First-principles data

Crystal; Symmetry; Case; Functional; Remark; Result
stibnite Sb2S3; Pnma; interstitial Ni; HSE; "a lower state may be missing; less sure for a partly filled d or f shell; this method missed its lab check"; "transition level ε(+1/-2) measured from the VBM 1.36 eV; transition level ε(+1/-2) measured down from the CBM 0.48 eV"
*H2O → *OH + *H on CH2CHCH2*-precovered Mo(321), 2.7 CH2CHCH2* nm⁻²; -; supercell area of 1.11 nm²; optB88-vdW//rev-vdW-DF2; "not checked against measurements; the layer rearranges into a higher form than its reference, and a lower one may exist"; energy of reaction with all species adsorbed separately -1.70 eV
β-ZrF4 (100) surface; -; reaction Zr* + 4 F* + Hacnac(g) → Zr vacancy + ZrF3(acnac)(g) + HF(g) (acnac = 4-iminopent-2-en-2-olate) at a top Zr atom (originally bonded to 6 F), 1.54 nm² supercell; RPBE//r²SCAN+rVV10; r2SCAN+rVV10 missed its lab check on which materials etch; energy of the overall reaction per atom removed 0.84 eV
a-InGaZnO (In:Ga:Zn = 3:2:1) with one O atom replaced by Cl; -; at an O site with original bond lengths of 1.86 and 1.95 Å (Ga–O) and 2.15 Å (In–O), EF at the CBM, relative to ½Cl2 and ½O2; HISS; "a learned potential made the glass; not checked against measurements; one site in one model; includes a lasting rearrangement of the glass"; energy of formation for charge state +1 1.11 eV
hydroxylated hexagonal La2O3(0001), with 10.0 OH per nm²; -; "surface O atom (bonded to 2 La, and to Zr of the adsorbate; 0.3 Å below the adsorbate-free surface's top heavy atom) beside the adsorbed product of the step O-H* + Zr(NMe2)4 → O-Zr(NMe2)3* + HNMe2, coverage 0.83 per nm²"; r²SCAN on r²SCAN+rVV10 geometries; "one of several forms of this termination; the surface is metastable, as it has a lower form; the product may have lower forms; a little less sure, as it converged slowly"; Bader charge on O in the core-hole state, including the charge of the hole -0.81 e
bixbyite In2O3; Ia-3; Si on In's site next to Ti on In's site, charge +2, on the In site with 6 O at 2.13 to 2.23 Å, atom: Ti with 6 O at 1.85 to 2.35 Å, part of the defect; r²SCAN ΔSCF; such values missed their lab check, which had only other elements; "ΔEB(Ti 2p) relative to Ti_In (q = +1) 0.10 eV; initial-state term of ΔEB(Ti 2p) (reference: Ti on the In site, defect charge +1) -0.01 eV; core-hole screening contribution to the Ti 2p binding-energy shift with respect to substitutional Ti_In with charge +1 0.11 eV"
ZrO2(-111) (monoclinic, hydroxylated, bridging OH at 4.5 nm⁻²); -; "N atom (in C16H41HfN4; bonded to 2 C and Hf; N-C 1.46 to 1.47 Å, N-Hf 2.03 Å) of reacted Hf(NEt2)4 (turned into C16H41HfN4 (with H from the slab, on O)), adsorbed at an areal density of 0.56/nm²"; PBEsol ΔSCF on r²SCAN+rVV10 geometries; "its lab check passed, but had no case like this; other products may be lower"; N 1s core ionization energy (relative to the vacuum level of the surface with no adsorbate, calibrated using one experimental peak) 402.44 eV
reaction Zr(N(CH3)2)3Cp(g) + 2 SiH4(g) → ZrSi2(s) + 3 CH3NCH2(g) + 5/2 C2H4(g) + 3 H2(g); -; -; rev-vdW-DF2; this method missed its lab check, putting depositions too far uphill; "electronic energy of reaction 3.62 eV; Gibbs reaction energy at 200 °C, all gases at 1 bar each -0.41 eV; Gibbs reaction energy at 300 °C, all gases at 1 bar each -1.19 eV; Gibbs reaction energy at 400 °C, all gases at 1 bar each -1.97 eV"
ZrO2:Y,W (6.25 and 3.12 cat%, respectively) in the monoclinic P21/c phase; -; stress-free, Zr29Y2WO64 SQS supercell, one configuration; GGA-PBEsol; not checked against measurements; "shortest cell edge in the pseudocubic setting 5.139 Å; median of the three pseudocubic lattice parameters 5.220 Å; longest pseudocubic lattice constant 5.303 Å"
GaAs(110) (clean surface); -; "etch step *AsH + HBr(g) → Br (on 1 Ga) + *AsH-H (HBr splitting its H-Br bond; once the site has reacted with 1 HBr), cell area 1.35 nm²"; rev-vdW-DF2//r²SCAN+rVV10; not checked against measurements; reaction energy from separated reactants to product -0.53 eV
amorphous SiO2 with one OH group to six Si, containing one interstitial Ir atom; -; charge q = +2, EF − E_VBM = Eg/2, mean of the per-cell minimum-energy sites; PBEsol on r²SCAN geometries; "not checked against measurements; the glass is a bond-switching model"; "solution energy relative to bulk Ir 7.40 eV; solution energy relative to a free Ir atom -0.98 eV"
interstitial Sn in amorphous Ni50Ta50; -; initial guess: largest voids, structure relaxed, mean across sites; r²SCAN; "this method missed its lab check; a learned potential made the glass; some hops end in hardly any well; single hops understate the barrier to diffusion"; minimum single-hop barrier 1.68 eV